Simulation summary

* a-InGaZnO4, O atom (bonded to 3 Ga; 2.62 Å from the defect) at interstitial H (charge -1; as H on metal; nearest metals Zn at 1.6 Å, Ga at 1.8 Å, Ga at 2.7 Å, In at 3.1 Å and Ga at 3.3 Å): LAK on r²SCAN geometries (remark: such values missed their lab check; a learned potential made the glass; usually not the lowest form at this charge) C_Q (e²qQ/h) of ¹⁷O 5.36 MHz
* amorphous In-Zn oxide (In:Zn = 1:1), O atom (bonded to 3 In and 1 Zn at 2.05 to 2.20 Å), defect-free, quenched sample 2: r²SCAN with semicore states (remark: such values missed their lab check; a learned potential made the glass) C_Q (e²qQ/h) of ¹⁷O 1.27 MHz
* a-Ga2O3, O atom (bonded to 3 Ga; 3.30 Å from the defect) at an O vacancy (charge +2; the missing O was bonded to 3 Ga; nearest metals Ga at 2.2 Å, Ga at 2.3 Å, Ga at 2.7 Å, Ga at 3.3 Å and Ga at 3.8 Å): LAK on r²SCAN geometries (remark: such values missed their lab check; a learned potential made the glass) C_Q (e²qQ/h) of ¹⁷O 5.21 MHz
* a-InGaO (In:Ga = 3:1), O atom (bonded to 4 In; 3.20 Å from the defect) at interstitial H (charge -1; as H on metal; nearest metals In at 1.8 Å, In at 1.9 Å, Ga at 2.8 Å, Ga at 3.2 Å and In at 3.5 Å): HSE06 on r²SCAN geometries (remark: such values missed their lab check; a learned potential made the glass; usually not the lowest form at this charge) C_Q (e²qQ/h) of ¹⁷O 3.52 MHz